{"compound": "Y2ScInN4", "space_group": "R-3m, No. 166", "system": "Ca_Sc defect, 1 in 4", "method": "DFT (PBEsol)", "lattice constant a [Å]": 3.375, "lattice constant c [Å]": 32.28, "mean distance from the doped site to its 6 nearest neighbours [Å]": 2.423, "change in volume per atom [%]": 1.596}
{"compound": "SnGe", "space_group": "F-43m", "system": "Sb substituting for Sn, 1 in 16", "method": "DFT (PBEsol)", "lattice constant a [Å]": 6.139, "mean distance from the doped site to its 4 nearest neighbours [Å]": 2.695, "change in volume per atom [%]": 0.915}
{"compound": "In2GaAs3", "space_group": "Cm, No. 8", "method": "r2SCAN meta-GGA", "lattice constant a [Å]": 7.309, "lattice constant b [Å]": 12.64, "lattice constant c [Å]": 4.206, "density [g/cm³]": 5.480, "mean distance to the nearest neighbour [Å]": 2.520, "mean distance from As to its 4 nearest neighbours [Å]": 2.583}
{"compound": "diniobium carbide", "space_group": "P-3m1, No. 164", "system": "P_C defect, under -1% of biaxial strain in the (0001) plane, 1 in 9", "method": "DFT (PBEsol)", "lattice constant a [Å]": 3.079, "lattice constant c [Å]": 5.029, "mean distance from the doped site to its 6 nearest neighbours [Å]": 2.307, "change in volume per atom [%]": 1.098}
{"compound": "MoSeTe", "space_group": "P-6m2, No. 187", "system": "P_Se defect, 1 in 8", "method": "PBE+D3(BJ)", "lattice constant a [Å]": 3.384, "lattice constant c [Å]": 12.97, "mean distance from the doped site to its 3 nearest neighbours [Å]": 2.431, "change in volume per atom [%]": -1.749}
{"compound": "NaBiSe2", "space_group": "R3m", "method": "DFT (PBEsol)", "lattice constant a [Å]": 4.911, "lattice constant c [Å]": 19.14}
{"compound": "W2GeSi3", "space_group": "Amm2, No. 38", "method": "DFT (PBEsol)", "lattice constant a [Å]": 4.570, "lattice constant b [Å]": 4.574, "lattice constant c [Å]": 7.918, "density [g/cm³]": 10.53, "mean distance to the nearest neighbour [Å]": 2.611, "shortest distance between two atoms [Å]": 2.591}
{"compound": "SrBi2O6", "space_group": "P-31m", "system": "N substituting for O, 1 in 18", "method": "DFT (PBEsol)", "lattice constant a [Å]": 5.602, "lattice constant c [Å]": 5.347, "mean distance from the doped site to its 2 nearest neighbours [Å]": 2.203, "change in volume per atom [%]": 0.742}
{"compound": "2H-tungsten disulfide", "space_group": "P63/mmc, No. 194", "system": "Nb_W defect, 1 in 8", "method": "rVV10", "lattice constant a [Å]": 3.241, "lattice constant c [Å]": 12.34, "mean distance from the doped site to its 6 nearest neighbours [Å]": 2.470, "change in volume per atom [%]": 0.522}
{"compound": "Sn2GeSi", "space_group": "Pmm2, No. 25", "system": "under +0.5% of biaxial strain in the (001) plane ({001} on the underlying tetragonal axes)", "method": "DFT-LDA", "lattice constant a [Å]": 4.213, "lattice constant b [Å]": 4.266, "lattice constant c [Å]": 6.001}
{"compound": "hafnium nitride", "space_group": "P63/mmc, No. 194", "system": "S_N defect, under -3% of biaxial strain in the (0001) plane, 1 in 18", "method": "DFT (PBE)", "lattice constant a [Å]": 3.056, "lattice constant c [Å]": 5.629, "mean distance from the doped site to its 6 nearest neighbours [Å]": 2.382, "change in volume per atom [%]": 1.706}
{"compound": "Ge3Si3N8", "space_group": "R3, No. 146", "system": "C_N defect (next to 3 Si), 1 in 16", "method": "DFT (PBE)", "lattice constant a [Å]": 9.527, "lattice constant c [Å]": 5.758, "mean distance from the doped site to its 3 nearest neighbours [Å]": 1.878, "change in volume per atom [%]": 1.185}
{"compound": "La3YO6", "space_group": "Cm, No. 8", "method": "DFT (PBEsol)", "lattice constant a [Å]": 13.62, "lattice constant b [Å]": 3.858, "lattice constant c [Å]": 6.640, "β of the conventional cell [°]": 118.9}
{"compound": "In3AlAs4", "space_group": "R3m", "method": "DFT (PBEsol)", "lattice constant a [Å]": 4.234, "lattice constant c [Å]": 41.50}
{"compound": "stannite Cu2CdSnTe4", "system": "Pd_Cu defect, 1 in 8", "method": "DFT (PBEsol)", "lattice constant a [Å]": 6.218, "lattice constant c [Å]": 12.31, "mean distance from the doped site to its 4 nearest neighbours [Å]": 2.607, "change in volume per atom [%]": 0.417}
{"compound": "Hf2TaNbC4", "space_group": "P2/m, No. 10", "system": "B_C defect (next to 3 Hf, 1 Nb and 2 Ta), 6.25% B", "method": "DFT (PBEsol)", "lattice constant a [Å]": 5.540, "lattice constant b [Å]": 3.197, "lattice constant c [Å]": 5.554, "mean distance from the doped site to its 6 nearest neighbours [Å]": 2.286, "change in volume per atom [%]": 0.584}